With r2SCAN-D4//ωB97X-D3(BJ), we obtain for the gas-phase electron-impact dissociative ionization e + ZrH4 → ZrH3⁺ + H + 2e (remark: not checked against measurements) a thermochemical threshold energy at 0 K of 10.49 eV.

With PBE0-D3(BJ)//ωB97X-D3(BJ), we obtain for the gas-phase dissociative ionization e⁻ + BCl2(NMe3) → BCl2⁺ + NMe3 + 2 e⁻ (remark: not checked against measurements) a thermochemical threshold energy at 0 K of 8.91 eV.